formula & system & method & remark & energy relative to O on the surface [eV] \\
\hline
interstitial oxygen just below the silicon-terminated (112) surface of tetragonal MoSi$_{2}$ & O coverage 9.7 atoms/nm² (8 per cell), most weakly bound atom at its most stable site 2.15–4.3 Å below the surface, the rest staying adsorbed & BEEF-vdW on rescaled rev-vdW-DF2 geometries & the same calculation in rev-vdW-DF2 missed its lab check on pure metals; the layer reconstructs the surface, and other reconstructions may be lower; reference state: metastable, as a structure with another adatom moved lies lower & 3.83 \\
Sc-terminated ScSi(010) with subsurface interstitial O & axes c < a < b, the most weakly bound atom of an adsorbed layer of 5.2 O atoms/nm² (3 per cell), with the others left on the surface, most stable site up to 2.15 Å deep & BEEF-vdW on rescaled rev-vdW-DF2 geometries & the same calculation in rev-vdW-DF2 missed its lab check on pure metals & 0.50 \\